Computed values

## orthorhombic MnCoB2 in Pmc2_1
r²SCAN results
V/N: 8.0 Å³/atom

## rhombohedral Y2Mg2In in R-3m
r²SCAN results
Y 4d partial density of states at the Fermi level per eV per Y atom: 1.57
In 5s partial density of states at the Fermi level per eV per In atom: 0.027
In 5p partial density of states at the Fermi level per eV per In atom: 0.52

## tetragonal RbAuPo2 in P4/mbm
r²SCAN+rVV10 results
electron band mass: 0.53 m_0

## orthorhombic SBT in Cmc2_1
r²SCAN+rVV10 results
formation energy from the elements: -2.54 eV atom⁻¹

## orthorhombic HfAlSi in Cmcm
r²SCAN results
density of states at the Fermi level with spin-orbit coupling: 0.41 per eV per atom
SOC-corrected cohesive energy: 5.24 eV atom⁻¹

## monoclinic Ba6Bi2SbN in P2_1/c
r²SCAN+rVV10 results
zz component of the Bi electric-field-gradient tensor in its principal axis system: -10.5 ×10²¹ V/m²
Bi quadrupolar asymmetry parameter ηQ: 0.48
Bi quadrupolar coupling constant CQ (absolute value): 107 MHz
Bi NQR frequency ν_NQR (highest line): 17.6 MHz
zz component of the Sb electric-field-gradient tensor in its principal axis system: 6.34 ×10²¹ V/m²
Sb quadrupolar asymmetry parameter ηQ: 0.56

## monoclinic Gd(SO4)(OH) in P2_1/c
r²SCAN shifted to the HSE06 gap results
absorption threshold for vertical transitions at α = 1 μm⁻¹: 7.74 eV
computed excess of the optical onset over the energy gap: 0.25 eV
absorption threshold for vertical transitions at α = 10 μm⁻¹: 7.90 eV
absorption coefficient at 589 nm from direct transitions: 0.00 per μm
photovoltaic efficiency limit of a 0.5 μm film from direct optical transitions: 0.0 %

## rhombohedral Ag3CuSb3Se8 in R-3m
r²SCAN results
average net Bader charge per Ag atom: 0.40 e
average net Bader charge per Cu atom: 0.63 e
average net Bader charge per Sb atom: 1.01 e
average net Bader charge per Se atom: -0.61 e

## hexagonal Hf6IrAl2 in P-62m
r²SCAN results
product of resistivity and electron mean free path along the least favourable axis: 28.0 ×10⁻¹⁶ Ω m²

## orthorhombic Ca3YSe4 in Cmmm
r²SCAN+rVV10 results
CIE L*: 37
color coordinate a*: -2
b* value: -12
C*: 13

## tetragonal Y3HfIr4 in P4/mmm
r²SCAN results
volume-normalized absorption cross section of a small nanosphere in water (400–700 nm): 21 μm²/μm³
volume-normalized absorption cross section of a small nanosphere in water (700–1350 nm): 5.1 μm²/μm³

## CaTb2Te4 in P2/m
r²SCAN+rVV10 results
conduction-band effective mass along b: 0.23 m_0
electron effective mass along [101]: 0.28 m_0
electron effective mass along [10−1]: 2.4 m_0

## tetragonal Y5Cu4Zn in P4/mmm
r²SCAN results
formation energy from the elements: -0.25 eV atom⁻¹

## rhombohedral Nd4Ge3S12 in R3c
r²SCAN shifted to the HSE06 gap results
remark: 4f levels left out
absorption threshold for vertical transitions at α = 1 μm⁻¹: 3.12 eV
computed excess of the optical onset over the energy gap: 0.18 eV
absorption threshold for vertical transitions at α = 10 μm⁻¹: 3.61 eV
absorption coefficient at 589 nm from direct transitions: 0.00 per μm
photovoltaic efficiency limit of a 0.5 μm film from direct optical transitions: 3.3 %

## tetragonal Ra3InS4Cl in I4/mcm
r²SCAN+rVV10 results
formation energy from the elements: -2.08 eV atom⁻¹

## tetragonal Mg2Ag2Sn in P4/mbm
r²SCAN results
ħω_p (intraband, unscreened): 6.56 eV
smallest eigenvalue of the unscreened plasma frequency tensor: 6.16 eV
energy of the lowest-lying plasmon: 9.45 eV
quasi-static Q_LSPR (−ε1/ε2) at 633 nm: 1.7
absorptance averaged over the solar spectrum in the opaque limit: 18 %
visible light transmittance of a 10 nm film: 21 %